grain-boundary diffusion of Al along the (11-23)[1-100] symmetric tilt boundary of hcp Ru / RPBE (remark: the same calculation in r2SCAN missed its lab check) / migration energy of the Al–vacancy pair on Ru sites along [1-100]: 1.21 eV / migration energy of the Al–vacancy pair on Ru sites along [11-2-2]: 1.35 eV / Al interstitial(cy) migration barrier along [1-100]: 0.47 eV / Al interstitial(cy) migration barrier along [11-2-2]: 1.00 eV
the intermediate in the aqueous cleavage of the Si-O bond of Si(OH)2-O in the ring Si(OH)2O(SiH2O) (a cluster model of strained SiO2) by H2PO4⁻, 3 further explicit waters, etchant at 1 mol/L, associative path; at this point: adduct / B3LYP-D4/C-PCM / Si(central)–O(leaving) bond length: 1.870 Å
SiHCl₃ on hydroxylated β-Ga₂O₃(010) with 5.8 μ1-OH and 5.8 bridging OH per nm², molecular adsorbate, areal density 0.73 nm⁻² / RPBE-D3//r2SCAN+rVV10 (remark: not checked against measurements; at best metastable, as a reacted form is lower in r2SCAN+rVV10; a bond of the surface opens) / E_ads (negative for stable adsorption): -0.89 eV
Hf₀.₅Zr₀.₅O₂, tetragonal, S.G. P42/nmc, 12.5% of cation sites occupied by Ti, coherent with the (111) plane of the polar phase at +2% biaxial strain, in its own most stable orientation, one SQS supercell (Hf₁₄Zr₁₄Ti₄O₆₄) / PBEsol (remark: not checked against measurements; the tetragonal cell is distorted, and is tetragonal only on average) / short lattice constant of the pseudocubic cell: 5.030 Å / intermediate pseudocubic lattice constant: 5.073 Å / largest pseudocubic lattice parameter: 5.247 Å
InGaZnO₄ (amorphous, low density, 5.53 g/cm³), interstitial H (charge 0; as H on metal; nearest metals Zn at 1.7 Å, Zn at 1.8 Å, Ga at 3.1 Å, Zn at 3.4 Å and Ga at 3.6 Å) / HSE06 (remark: not checked against measurements; a learned potential made the glass; the structure isn't a minimum in HSE06) / energy gained per defect on disproportionation into the two neighbouring charge states, positive if this form is never stable, hydride only at -1: 2.39 eV
product complex of the gas-phase ligand exchange PtH(CH3)(cod) + AlH3 → PtH2(cod) + AlH2(CH3), singlet; cod: 1,5-cyclooctadiene / ωB97X-D3(BJ) / r(Pt–C) of the scissile bond: 3.83 Å / Mayer bond index of the Pt-C bond that the reaction cleaves: 0.00 / r(Al–H) of the scissile bond: 1.82 Å / Mayer bond index of the Al-H bond that the reaction cleaves: 0.40 / r_Pt–H (bond formed during the reaction): 1.75 Å / Mayer bond order of the new Pt–H bond made by the reaction: 0.49
amorphous SiO2 with one OH group to six Si (modelled as Si36O75H6), one CO2 molecule, at one cell's bottleneck, in a ring of 11 Si and 11 O atoms, centred 1.91 Å from the nearest atom of the undisturbed glass, closest contact O to H 2.18 Å, at the transition state / r2SCAN+rVV10 (remark: the glass is a bond-switching model) / net Bader charge on the molecule: -0.06 e / greatest distance between bonded atoms of the molecule: 1.169 Å / maximum atomic displacement of the glass: 0.85 Å / deformation energy of the glass: 0.56 eV
amorphous In-Ga oxide (In:Ga = 1:5), In atom (neighbours O at 2.11, 2.14, 2.16, 2.24, 2.34 and 2.36 Å; nearest metal Ga at 3.14 Å; 3.28 Å from the defect) at interstitial H (charge +1; as a hydroxyl; nearest metals Ga at 2.3 Å, Ga at 2.5 Å, In at 2.8 Å, Ga at 2.8 Å and In at 3.3 Å) / HSE06 ΔSCF on r2SCAN geometries (remark: not checked against measurements; a learned potential made the glass; includes a lasting rearrangement of the glass; without the cell's charged background, about 0.2 eV higher per unit of positive charge) / In 3d BE shift vs. mean In BE of the defect-free film: 0.19 eV